DFT results

We ran GGA-PBEsol on a C-on-N substitution in alpha-LiH2N (25% C substitution) and found that its net spin magnetic moment per cell is 1 μB.